Calculated properties

Q: What does r²SCAN give for scandium at the silver position (ScAg) in Ag3Pt in Pm-3m (1 out of 24)?
A: The unit-cell edge length a is 4.057 Å, the average distance from the dopant site to its 12 nearest neighbors is 2.861 Å and the volume change per atom is 0.360 %.

Q: What does LMBJ give for Ca2GeS4 in Fddd?
A: The electron effective mass m* is 0.69 m_0.

Task: estimate the r²SCAN result for a thin film exposing the (100) face of PtCo2Mo (roughly 7 Å in thickness, outermost Co sites occupied by Rh) (remark: doubtful).
Answer: work function φ 5.01 eV

Task: estimate the HSE12 result for SnCuScS3 in Cmc2_1.
Answer: computed minimum vertical band gap 2.486 eV

Task: estimate the vdW-DF2 result for a (10-10) slab of Ga3PdRh2Sc3 in P-62m (thickness t = 18.6 Å).
Answer: work function φ 4.18 eV

Task: estimate the DFT-LDA result for V3ZrC4 in R-3m (remark: doubtful: it includes the strain energy of another functional's geometry).
Answer: heat of formation -0.58 eV/atom

Q: What does HSE06+D3 give for an atomically thin sheet of HgTeSe2 in C2/m (5-layer)?
A: The computed minimum vertical band gap is 1.193 eV.

Task: estimate the r2SCAN+D3(BJ) result for the (110) surface of ScRuIn in I4mm (9.5 Å film).
Answer: surface formation energy 1.87 J/m2

Q: What does HISS give for the (110) surface of Rb3BAs2 in C2/c (13.0 Å film)?
A: The computed minimum vertical band gap is 1.924 eV.

Task: estimate the EAM (force field) result for AlPdAg7 in Imm2.
Answer: average volume per atom 16.7 Å3/atom

Task: estimate the PBEsol+U result for LaCrCl3F3 in Fmm2 (remark: doubtful).
Answer: electron effective mass m* 1.22 m_0

Q: What does GGA-PBEsol give for a neutral Ge vacancy (site 1 of 2) in Ge3Si3N8 in P3 (28-atom cell, from the pure elements)?
A: The formation energy E_f is 9.55 eV.

Task: estimate the r2SCAN+rVV10 result for CsNa2H2F in Immm.
Answer: hole effective mass m_h* harmonically averaged over directions 1.044 m_0

Q: What does r²SCAN give for neutral antisite tantalum on the cobalt sublattice (TaCo) in ZnCoRhTa in F-43m (pure-element reservoirs, 32-atom supercell) (remark: doubtful)?
A: The formation energy E_f is 1.21 eV.

Q: What does vdW-DF3-opt1 give for a (10-10) slab of Rh3ZrGe2 in P6_3/mmc (thickness t = 3.7 Å)?
A: The surface formation energy is 2.00 J/m2.

Task: estimate the PET-OMAD-S (machine-learned potential) result for SrCa3Ir2Rh6 in R3m.
Answer: isotropic aggregate V_S 2.375 km/s and Debye characteristic temperature from elastic data 305.1 K

Task: estimate the GGA-PBEsol result for a (10-10) slab of ZnPt2RhSc4 in R-3m (thickness t = 4.0 Å).
Answer: surface formation energy 1.60 J/m2

Q: What does PET-OMat-S (machine-learned potential) give for AlZnAsS in Cm?
A: The G_H is 35.89 GPa, the isotropic Young's modulus in the Voigt–Reuss–Hill (VRH) scheme is 90.82 GPa, the ν_H is 0.265, the polycrystalline P-wave velocity is 5.458 km/s, the isotropic aggregate V_S is 3.086 km/s and the Debye characteristic temperature from elastic data is 364.9 K.

Task: estimate the r²SCAN result for AlZr3C in Cmcm.
Answer: average volume per atom 18.2 Å3/atom

Q: What does GGA-PBEsol give for a thin film exposing the (100) face of IrFeB (~8 Å thick, indexed on the ordered crystal's axes, outermost Fe replaced by Co)?
A: The mean distance to the closest neighbouring atom is 2.047 Å, the thickness between the outermost atoms is 7.113 Å and the distance from a substituent to the closest unsubstituted atom of the slab is 2.044 Å.

Q: What does r2SCAN+SOC give for ScYMg14 in P4/mmm?
A: The density of states N(E) averaged over approximately E_F ± 0.4 eV is 0.482 states/eV per atom.

Q: What does EAM (force field) give for Mo3Ta5 in P4/mmm?
A: The lowest zone-center optical phonon frequency (negative if imaginary) is 58.78 cm⁻¹.

Task: estimate the DFT-LDA result for CsNa2Bi in P-3m1.
Answer: computed band gap 0.00 eV

Q: What does r²SCAN give for ruthenium at the cobalt position (RuCo) in CoLa in P6_3/mmc (1 out of 16)?
A: The density of states N(E) averaged over approximately E_F ± 0.4 eV is 0.585 states/eV per atom, the spin polarization near E_F is 8.56 %, the net μ_spin per cell is 7.973 μB and the highest spin magnetic moment among all atomic sites is 1.139 μB.

Task: estimate the HSE result for nickel at the zinc position (NiZn) (site 3 of 3) in Zn4La2MgSi3 in P-4m2 (12.5% Ni-doped) (remark: doubtful).
Answer: density of states N(E) averaged over approximately E_F ± 0.4 eV 0.188 states/eV per atom

Task: estimate the r²SCAN result for B substituting for C (site 4 of 5) in Ti3VWC5 in R3m (1 in 20).
Answer: substitutional energy -0.29 eV

Task: estimate the GGA-PBEsol result for the (101) surface of Ti5AlSb2 in I4/mcm (11.5 Å film).
Answer: density of states N(E) averaged over approximately E_F ± 0.2 eV 1.182 states/eV per atom

Q: What does HISS give for a (110) slab of CrW3V4 in P4/mmm (thickness t = 8.5 Å)?
A: The density of states N(E) averaged over approximately E_F ± 0.2 eV is 0.695 states/eV per atom.

Q: What does r2SCAN+D3(BJ) give for a neutral Al-on-Ti antisite (site 2 of 5) in Ti5Cu3Al2 in P3m1 (40-atom cell, from the pure elements) (remark: doubtful: it includes the strain energy of another functional's geometry)?
A: The formation energy E_f is -1.14 eV.

Task: estimate the GGA-PBEsol result for a (110) slab of Al2Ni2PtRu in P4mm (thickness t = 7.9 Å).
Answer: density of states N(E) averaged over approximately E_F ± 0.2 eV 0.764 states/eV per atom

Q: What does HISS give for a (0001) slab of Mo2W2Ta in R-3m (thickness t = 13.7 Å)?
A: The work function φ is 4.16 eV.

Q: What does GGA-PBEsol give for Zn2Ni3Ba in P6/mmm?
A: The density of states N(E) averaged over approximately E_F ± 0.4 eV is 0.507 states/eV per atom.